According to r2SCAN meta-GGA, InPS$_4$ [I$\bar{4}$] has a mass-specific isochoric heat capacity at 298 K of 0.468 kJ/(kg K). According to r²SCAN+rVV10, Sn$_2$SiS$_4$ [P2$_1$/c] has a mass-specific isochoric heat capacity at 298 K of 0.395 kJ/(kg K). According to r2SCAN meta-GGA, LuAlO$_3$ perovskite has a mass-specific isochoric heat capacity at 298 K of 0.359 kJ/(kg K). According to r²SCAN+rVV10, SrCa3Se4 [P4/mmm] has a mass-specific isochoric heat capacity at 298 K of 0.365 kJ/(kg K). According to r2SCAN meta-GGA, SmSF [P4/nmm] has a mass-specific isochoric heat capacity at 298 K of 0.336 kJ/(kg K). According to r2SCAN meta-GGA, Sr3Al2P4 [C2/c] has a mass-specific isochoric heat capacity at 298 K of 0.459 kJ/(kg K). According to r²SCAN+rVV10, Ga$_2$AlTe$_3$ [C2/m] has a mass-specific isochoric heat capacity at 298 K of 0.257 kJ/(kg K). At the r2SCAN meta-GGA level, ζ-V$_2$O$_5$ [C2/m] shows a mass-specific isochoric heat capacity at 298 K of 0.685 kJ/(kg K). According to r2SCAN meta-GGA, La$_2$ZrS$_5$ [Pnma] has a mass-specific isochoric heat capacity at 298 K of 0.347 kJ/(kg K). At the r2SCAN meta-GGA level, Ca$_9$O$_2$F$_{14}$ [P$\bar{3}$] shows a mass-specific isochoric heat capacity at 298 K of 0.819 kJ/(kg K). At the r²SCAN+U level, SrMn(BO$_3$)$_2$ [R$\bar{3}$] shows a mass-specific isochoric heat capacity at 298 K of 0.599 kJ/(kg K). According to r²SCAN+U, ZnCo$_2$SbO$_6$ [P1] has a mass-specific isochoric heat capacity at 298 K of 0.478 kJ/(kg K).